First-principles data

Ruᵢ in zincblende GaAs was studied in hybrid DFT (HSE06) (remark: a lower state may be missing; this method missed its lab check on levels), where its ZPL energy for electron capture by the +1 charge state equals 0.78 eV, its reorganization energy for electron capture by the q = +1 defect equals 0.20 eV, its mean phonon energy Eph for capture of an electron by the +1 charge state equals 20 meV, its lower limit of the Huang-Rhys parameter for electron capture at q = +1 equals 10.1, its classical activation energy for non-radiative electron capture by a centre of charge +1 equals 0.41 eV and its peak emission energy Eem for electron capture at charge +1 (if radiative) equals 0.58 eV.

Within a collision-limit estimate on PBE0-D3(BJ), the gas-phase reaction GaMe3(NCMe) → GaMe3 + MeCN (NCMe: acetonitrile) (remark: not checked against measurements) is found to have a log10 of an upper bound on the high-pressure rate constant in s⁻¹ at 200 °C of 12.8.

regular Zn-O bond near the a-HfO₂/a-InGa₃Zn₂O₈ interface (0.3 Å into the amorphous HfO2 from interface 1, total charge 0, reaction: Zn-O + H2 → Zn-H + H-O) was studied in DFT (r2SCAN) (remark: one path at one site in one model; the bonds that change differ from those named; the end differs between HSE06 and r2SCAN; only H's modes are counted; not checked against measurements), where its zero-point energy contribution to the forward reaction barrier for hydrogen (¹H) equals -0.045 eV, its ΔE_ZPE‡ (forward, D) equals -0.032 eV, its ZPVE correction to the reverse reaction barrier with H equals -0.094 eV, its zero-point energy correction to the reverse barrier for deuterium equals -0.066 eV, its ZPE correction to the reaction energy (H) equals 0.049 eV and its ΔE_ZPE (reaction, D) equals 0.035 eV.

a free-standing ZrO₂ slab (parent phase: monoclinic P21/c, orientation: (010), cation layers: 2) (bare) was studied in r2SCAN+rVV10 (remark: not checked against measurements; it may have no barrier to the lower form; only metastable), where its surface energy γ (mean of both faces) equals 2.3 J/m2, its energy with respect to the bulk monoclinic (P21/c) phase equals 1935.6 meV per cation, its ΔE above the lowest-energy configuration found for the same film equals 1036 meV per cation and its absolute vacuum-level difference between the two surfaces equals 0.04 eV.

Within hybrid DFT (HSE06), an In vacancy with added H near the interface of amorphous Al2O3 on amorphous In3GaZn2O8 (2.3 Å into the amorphous In3GaZn2O8 from interface 1) (remark: one site in one model; includes a wider rearrangement of the stack; the defect moves or rebonds away from this site; not checked against measurements) is found to have an energy released on binding a free H atom, with the defect in charge state +2 both before and after of 4.55 eV, an energy released on binding a free H atom, with the defect in charge state -2 both before and after of 5.10 eV and a binding energy with respect to atomic H (positive = exothermic binding) at EF = EC of amorphous In₃GaZn₂O₈ of 4.69 eV.

the unimolecular gas-phase decomposition of Si(SiCl₃) to Si + SiCl₃ was studied in PBE0-D3(BJ)//ωB97X-D3(BJ) (remark: not checked against measurements), where its BDE at 0 K equals 2.80 eV.

Within B2GP-PLYP-D3(BJ)//ωB97X-D3(BJ), dissociative electron attachment to gas-phase V(O)H₃ yielding VH₃⁻ + O (remark: not checked against measurements) is found to have a thermodynamic threshold (T = 0 K) of 5.40 eV.

an intermediate of the gas-phase ligand exchange HfCl4 + AlH3 → HfHCl3 + AlH2Cl (singlet, with both the old and the new bonds) was studied in ωB97X-D3(BJ), where its r(Hf–Cl) of the scissile bond equals 2.68 angstrom, its Hf–Cl Mayer BO (bond cleaved in the reaction) equals 0.38, its r(Al–H) of the scissile bond equals 1.66 angstrom, its Al–H Mayer BO (bond cleaved in the reaction) equals 0.59, its r_Hf–H (bond formed during the reaction) equals 2.11 angstrom and its Mayer bond order of the Hf–H bond formed in the reaction equals 0.35.

Within LDA on r2SCAN+rVV10 geometries, the (101̄0)-plane 180° domain wall of wz-Al₀.₁₆₇Ga₀.₈₃₃N (the zigzag inversion boundary IDB*, one random arrangement of 216 sites) (remark: not checked against measurements) is found to have a γDW of 329 mJ/m² and an average barrier to domain-wall displacement by one step with the wall constrained to stay planar of 554 mJ/m².

Within HSE06 on r2SCAN+rVV10 geometries, a freestanding anatase (I41/amd) TiO₂ (001) slab with 6 cation layers (in-plane lattice relaxed, with areas as cut, bare) (remark: not checked against measurements; the k-mesh can miss a band edge) is found to have a mean IE of the two faces of 8.32 eV, a mean of the top- and bottom-surface EAs of 4.22 eV and a calculated electronic band gap (counting any surface states) of 4.1 eV.

Ge-doped InAs (F-43m, 2.8×10²⁰ cm⁻³, 1.56% of In sites substituted) (periodic array of neutral dopants, at the undoped r2SCAN+rVV10 lattice, no spin-orbit coupling) was studied in TASK on r2SCAN geometries (remark: not checked against measurements), where its rigid-band EF − E_CBM of the pure host at equal electron concentration equals 1.131 eV and its N(EF) of the undoped host with rigid bands filled to the same electron concentration equals 1.2e+21 per eV per cm³.

The reaction OH* + H2 → H* + H2O on amorphous WO3 with 4.1 OH per nm² (a model of tungsten's native oxide) (1.46 nm² cell, gas at 10 Pa) was studied in transition-state theory on rev-vdW-DF2//r2SCAN+rVV10 (remark: r2SCAN+rVV10 missed its lab check on barriers; an upper limit; from a constrained structure, not a true saddle; one patch of a glass that a learned potential made; with estimated vibrations), where its Arrhenius activation energy of the reaction from the adsorbed state at 250 °C equals 1.62 eV, its decadic logarithm of the rate coefficient in s⁻¹ for reaction out of the adsorbed state at 250 °C equals -3.4 and its log10 of the reaction probability per surface collision at 250 °C equals -16.7.

Σ3 [11̄0] asymmetric tilt grain boundary with (331̄)/(1 1 13) boundary planes in fcc Cu was studied in DFT (r2SCAN) (remark: not checked against measurements), where its W_sep (work of separation) equals 3.09 J/m2.

the conversion of HOCl and Si(OH)₃(SiH₃) to HCl and Si(OH)₃(OSiH₃) in an aqueous medium (undissociated molecules at 1 mol/L in pure water, no explicit solvent) was studied in r2SCAN-D4/SMD//B3LYP-D4 (remark: checked against only a few measurements), where its free energy of reaction ΔGr (T = 25 °C) equals -454.8 kJ mol⁻¹.

Within DD-RSH-CAM, Ga_Te in paratellurite (TeO₂) (remark: a lower state may be missing; the carriers may be the host's own; a charge may not be stable; the host's gap may be too wide) is found to have a (-1/-3) thermodynamic transition level above the valence band edge of 4.02 eV and a (-1/-3) thermodynamic transition level below the conduction band edge of 0.91 eV.

MoCl5 adsorbed on a full inhibitor layer of aniline (bound by aniline → C6H6N* + ½ H2; 1.9 per nm²) on Ru(0001) (clean surface) (1.57 nm² cell) was studied in transition-state theory on r2SCAN+rVV10 (remark: not checked against measurements; the inhibitors move aside, over an unknown barrier; with estimated vibrations), where its Arrhenius activation energy Ea,des for desorption of the intact molecule, T = 400 °C equals 4.25 eV, its log10 of the desorption prefactor of the molecularly adsorbed species in s⁻¹ at 400 °C equals 18.6, its base-10 logarithm of the rate constant for desorption of the intact molecule in s⁻¹ at 250 °C equals -22.4, its base-10 logarithm of the rate constant for desorption of the intact molecule in s⁻¹ at 400 °C equals -13.2 and its base-10 logarithm of the rate constant for desorption of the intact molecule in s⁻¹ at 550 °C equals -7.4.

Within ωB97M-V//ωB97X-D3(BJ), the gas-phase dissociation OiPr⁻ → iPr + O⁻ (parent molecule: isopropoxyl radical) (remark: not checked against measurements) is found to have a dissociation energy at 0 K of 4.22 eV.

Within CCSD(T)//ωB97X-D3(BJ), RuF₃Cl → RuF₃ + Cl (gas phase) (remark: not checked against measurements; some of this molecule's thresholds have a large triples correction; a ground state's spin is unsure) is found to have a BDE at 0 K of 2.40 eV.

polar o-ZrO₂ with 6.25% of the cations replaced by Ce ((111) film at -2% biaxial strain, one quasi-random Zr30Ce2O64 cell, uniform polarization reversal with the polar and spacer layers swapping roles) was studied in DFT-LDA (remark: the same calculation in r2SCAN+rVV10 missed its lab check; real films switch at far lower fields), where its homogeneous-switching coercive field from the path's steepest slope, forward equals 8.5 MV/cm and its theoretical intrinsic coercivity from the steepest slope of the polarization-reversal path, backward equals 8.5 MV/cm.

Within PBEsol with a finer k-mesh on r2SCAN+rVV10 geometries, a ferroelectric Pca2_1 Hf₀.₅Zr₀.₅O₂(001) film sandwiched between Ti-terminated TiN(111) electrodes under short-circuit conditions (8 cation planes thick, ordered alloy, rock-salt TiN strained to fit the film, abrupt single-domain model, polarization counted from cubic fluorite, with 1/6 O added for each outermost cation at its top interface, at the bottom electrode) (remark: the same calculation in r2SCAN+rVV10 missed its lab check; sensitive to spin; includes any change in the interface's bonding) is found to have a change in electron Schottky barrier height on polarization reversal (P away from minus toward the electrode) of 0.26 eV.

Zr–O bond cleavage in Zr(OH)₃-OZr(OH)₃ (a cluster model of ZrO₂) by H₂PO₄⁻ in aqueous solution (3 further explicit waters, etchant at 1 mol/L, a path on which the metal first binds the new group) was studied in ωB97M-V/C-PCM//B3LYP-D4 (remark: this method missed its lab check; includes the metal's uptake of water; the metal may hold too few waters; forms with a further bridge, which can be much lower, were left out), where its free energy of the pre-reaction complex with respect to the isolated reactants at 25 °C equals -96.9 kJ mol⁻¹, its G(TS1) − G(separated reactants) for Zr–O formation at 25 °C equals -57.0 kJ mol⁻¹, its ΔG of the first intermediate (bond unbroken, new non-aqua ligand on the metal) vs. separated reactants at 25 °C equals -155.1 kJ mol⁻¹, its ΔG(separated reactants → TS2) at 25 °C (H transfer) equals -92.8 kJ mol⁻¹, its Gibbs free energy change at 25 °C from the separated reactants to the second intermediate, with the bond intact and a new non-water ligand on the metal center equals -132.3 kJ mol⁻¹ and its relative Gibbs energy of the third transition state (Zr-O bond formation, 25 °C, separated reactants = 0) equals -138.7 kJ mol⁻¹.

Within r2SCAN+rVV10, a surface Ru atom (bonded to 6 Al and 4 Ru, and to F of the adsorbate; level with the adsorbate-free surface's top heavy atom) beside intact adsorbed MoF6 on bare RuAl(110) (coverage 1.00 per nm²) (remark: partly dissociated, with a bond stretched by over 18%; at best metastable, as a reacted form is lower) is found to have a min. Ru-Al bond distance of 2.56 angstrom, a longest Ru–Al bond length of 2.63 angstrom, a smallest bonded Ru–Ru distance of 2.96 angstrom, a maximum Ru–Ru bond length of 3.00 angstrom and a d(Ru–F_ads) of 2.25 angstrom.

dissociative electron attachment to gas-phase WOBr₂ yielding WBr₂⁻ + O was studied in B2GP-PLYP-D3(BJ)//ωB97X-D3(BJ) (remark: not checked against measurements; a ground state's spin is unsure), where its thermodynamic threshold (T = 0 K) equals 5.95 eV.

Li on Cd's site in wurtzite CdS [P63mc] (in the growth that favours it most, with chemical potentials relative to the elements of -2.27 eV for Li and -1.57 eV for Cd) was studied in r2SCAN+rVV10 with HSE06 band edges (remark: not checked against measurements), where its charge-state +1 formation energy (EF at the VB maximum) equals 1.11 eV, its charge-state -1 formation energy (EF at the VB maximum) equals 1.57 eV and its E_form (EF at midgap) equals 0.46 eV.